zircon-type HfSiO4, vacancy–La defect pair (V_{O}–La_{Hf}) / HSE06 / pair binding energy (energy released on pairing) for Fermi level at the valence band maximum: 0.64 eV / pair binding energy (energy released on pairing) for Fermi level in the middle of the gap: 0.79 eV / pair binding energy (energy released on pairing) for neutral pair from neutral constituents: 3.59 eV
monoclinic Rb2SbB3O8 (space group P21/c), Rb-site vacancy (V_{Rb}), Wyckoff site 4e at 0.25, 0.1, 0.02, growth conditions giving the lowest defect formation energy / r2SCAN with HSE06 band edges (remark: further charges may be stable) / E_form (EF at midgap): 0.44 eV
monoclinic NbLi3O4 (space group P2/c), Li self-interstitial (Li_{i}) / r2SCAN with HSE06 band edges (remark: further charges may be stable) / luminescence band width at 300 K for capture of a hole by the defect with charge 0: 0.74 eV
(0 1 1) orthorhombic Co2SeO3F2 surface (space group Pnma), O-terminated, with Se beneath / r2SCAN+U / E_surf: 0.47 J/m2